First-principles data

With HISS, we obtain for a Ge DB (Si3≡Ge•) near the relaxed-Si₀.₇₅Ge₀.₂₅(001)/SiO₂ interface (0.6 Å into the Si0.75Ge0.25 from interface 2, Fermi level at the VBM of Si0.75Ge0.25, against H2 molecules) (remark: one site in one model; not checked against measurements) a formation energy relative to the H-passivated site (q = +1) of 1.31 eV, a formation energy relative to the H-passivated site (q = 0) of 1.10 eV and a formation energy relative to the H-passivated site (q = -1) of 1.73 eV.

Calculations on a Ge dangling bond backed by two Ge atoms and one Si atom near the interface of SiO₂ on Si₀.₂₅Ge₀.₇₅(001) at its own lattice constant (0.5 Å into the Si0.25Ge0.75 from interface 2, Fermi level at the VBM of Si0.25Ge0.75, against H2 molecules) with HSE (remark: one site in one model; not checked against measurements) yield a formation energy relative to the H-passivated site (q = +1) of 1.54 eV, a formation energy relative to the H-passivated site (q = 0) of 1.01 eV and a formation energy relative to the H-passivated site (q = -1) of 1.02 eV.

Calculations on a Ga dangling bond (backed by three N) near the interface of Si3N4 on the polar faces of GaN (0.6 Å into the GaN from interface 1, the Ga face, (0001), of GaN against Si3N4, Fermi level at the VBM of GaN, against H2 molecules) with HISS (remark: one site in one model; the defect moves or rebonds away from this site; not checked against measurements) yield a formation energy relative to the H-passivated site (q = -1) of 4.00 eV.

Calculations on a trivalent silicon defect bonded to two Si atoms and one O atom near the interface of La-doped HfO₂/SiO₂ on Si(001) (0.4 Å into the Si from interface 4, the lower (001) face of Si against SiO2, Fermi level at the VBM of Si, against H2 molecules) with HSE (remark: one site in one model; not checked against measurements) yield a formation energy relative to the H-passivated site (q = +1) of 1.13 eV, a formation energy relative to the H-passivated site (q = 0) of 1.39 eV and a formation energy relative to the H-passivated site (q = -1) of 2.52 eV.